With r2SCAN, we obtain for EuHfS₃ in Pnma a volume per atom of 23 Å³/atom.

Calculations on C₁₆H₂₀Co₃N₁₄O₁₂ in P1̄ with r2SCAN+rVV10 yield a hole eff. mass (in-plane) of 12 mₑ, an effective hole mass for density of states calculations of 8.9 mₑ, an effective density of states in the valence band at 300 K of 6.6e+20 cm^-3, a spacing between the uppermost valence band and the next one of like spin of 0.00 eV and an energy offset to the valence-band maximum of the other spin channel of 0.31 eV.

Calculations on Br₇K₂Mn₂ in P1̄ with r2SCAN+U+rVV10 yield a mean net atomic charge of K from Bader analysis of 0.87 e, a mean net atomic charge of Mn from Bader analysis of 1.37 e and a mean net atomic charge of Br from Bader analysis of -0.64 e.

With r2SCAN + spin-orbit coupling, we obtain for C15H12Br2O3 in P-1 a valence-band spin splitting of 0.00 meV, a valence-band spin-splitting coefficient α of 0.00 eV Å, a conduction band spin-splitting energy of 0.00 meV and a spin-splitting coefficient αCB of 0.00 eV Å.

Calculations on Al₉Co₃Nd₂ in Cmcm with r2SCAN yield an Im ε_inter at ħω = 3 eV of 20 and an Im ε_inter at ħω = 5 eV of 11.

Calculations on Y2MnZnC in P4/mmm with r2SCAN (remark: metallic, and in good metals electrons carry most of the heat) yield a bulk/shear modulus ratio of 1.39, a longitudinal wave velocity of 5.65 km s⁻¹, a speed of sound (transverse waves) of 3.42 km s⁻¹, an average acoustic velocity of 3.78 km s⁻¹, a Debye temperature (ΘD) of 421 K and a κL,min of 0.97 W/(m·K).

With r2SCAN, we obtain for face-centered tetragonal In a minimum In–In interatomic distance of 3.29 Å.

With r2SCAN, we obtain for CuPdSbSe3 in P212121 a theoretical minimum direct band gap of 0.54 eV and a theoretical band gap including spin-orbit coupling of 0.49 eV.

With r2SCAN, we obtain for BaP₂Pd₈ in C2/m a CIELAB lightness of 79, an a* of 0.00, a b* value of 3 and a chroma (C*ab) of 3.

Calculations on Tl2PtBr2Cl4 in I4/mmm with r2SCAN+rVV10 yield a volume per atom of 27 Å³/atom.

Calculations on HfSnTe₄ in Cmc2₁ with r2SCAN + spin-orbit coupling yield a SOC-corrected r2SCAN band gap of 0.27 eV.

Calculations on K6SrBr8 in Fm-3m with r2SCAN+rVV10 yield an avg. Bader vol. (K) of 22.1 Å3, an avg. Bader vol. (Sr) of 19.3 Å3 and an avg. Bader vol. (Br) of 46.6 Å3.